Computed values

GaAl2Zr (I4/mmm)
functional: DFT (r2SCAN)
remark: without LO-TO splitting
highest Γ-point phonon frequency: 305 cm^-1

In4TiN5 (I-4m2)
functional: DFT (r2SCAN)
min. optical phonon freq. at Γ (imag. as negative): 71.87 cm^-1

AsSeCl (C2/m)
functional: DFT-LDA
volume per atom: 23.2 A^3/atom

Sr2CaZn3 (P4/mmm)
functional: SevenNet-0 (machine-learned potential)
volume per atom: 28.5 A^3/atom